{"compound": "Ba6PdAg5(100) surface", "space_group": "Cmmm", "system": "8.4 Å film", "method": "PBEsol", "work function φ [eV]": 2.5}
{"compound": "SrLa5Ag6", "system": "film, in (010) orientation,, about 8 Å thick ({110} on the underlying cubic axes), with Cu for the outermost Ag", "method": "HSE06", "work function φ [eV]": 2.7}
{"compound": "Zr4BTe4(010) surface", "space_group": "C2/m", "system": "5.6 Å film", "method": "HSEsol", "work function φ [eV]": 4.1}
{"compound": "Ni7Zn3(100) surface", "space_group": "C2/m", "system": "12.4 Å film", "method": "optB88-vdW", "work function φ [eV]": 4.1}
{"compound": "Sc6In2O(111) surface", "space_group": "Fm-3m", "system": "5.1 Å film", "method": "LDA", "work function φ [eV]": 4.1}
{"compound": "NbRhAu(100) surface", "space_group": "I4mm", "system": "8.4 Å film", "method": "r²SCAN+D3(BJ)", "work function φ [eV]": 4.4}
{"compound": "IrCoGe2(110) surface", "space_group": "Fm-3m", "system": "8.5 Å film", "method": "PBEsol", "work function φ [eV]": 4.8}
{"compound": "Li", "system": "film, in (0001) orientation,, about 15 Å thick, with Mg for the outermost Li", "method": "LDA", "work function φ [eV]": 4.0}
{"compound": "TiNiAl2", "system": "(001) film, about 12 Å thick (on the ordered crystal's own axes), with Ge for the outermost Al", "method": "PBEsol", "work function φ [eV]": 4.8}
{"compound": "Ca5Zn4Ga", "space_group": "P4/mmm", "system": "(101) surface, 7.1 Å film", "method": "r²SCAN+SOC", "work function φ [eV]": 3.1}
{"compound": "SrLaCo(001) surface", "space_group": "Cmcm", "system": "9.8 Å film", "method": "vdW-DF2", "work function φ [eV]": 1.2}
{"compound": "BaCaZn(110) surface", "space_group": "P4/mmm", "system": "10.9 Å film", "method": "r2SCAN", "work function φ [eV]": 2.6}
{"compound": "IrCo(100) surface", "space_group": "Pnma", "system": "9.1 Å film", "method": "HISS", "remark": "doubtful", "work function φ [eV]": 5.1}
{"compound": "Zr2CuGe4(001) surface", "space_group": "Cmcm", "system": "7.5 Å film", "method": "PBEsol", "work function φ [eV]": 4.2}
{"compound": "ScRu4Sn3", "space_group": "I4/mmm", "system": "(100) surface, 11.2 Å film", "method": "HSE06", "work function φ [eV]": 4.5}
{"compound": "face-centered cubic Pt(311) surface", "system": "4.7 Å film", "observed": "Pt (Fm-3m): work function = 5.7 eV (approximate mid-value of reported values)", "method": "r2SCAN", "work function φ [eV]": 5.9}